Calculated properties

Q: What does r2SCAN give for an O atom (bonded to 1 In, 1 Ga and 1 Zn; 3.40 Å from the defect) at an O vacancy holding one H (charge +1; as H on metal; the missing O was bonded to 1 In, 2 Ga and 1 Zn; nearest metals Zn at 2.0 Å, Ga at 2.2 Å, In at 2.3 Å, Zn at 3.3 Å and Ga at 3.4 Å) in amorphous form of InGaZnO₄ (remark: not checked against measurements; a learned potential made the glass; includes a lasting rearrangement of the glass; without the cell's charged background, about 0.2 eV higher per unit of positive charge; with the core hole its sign may differ)?
A: The O 1s XPS binding energy shift (initial-state approximation) referenced to the mean of all O sites in the defect-free film is -0.13 eV and the initial-state O 1s core-level shift (CLS) from the same atom's binding energy in the pristine structure is 0.07 eV.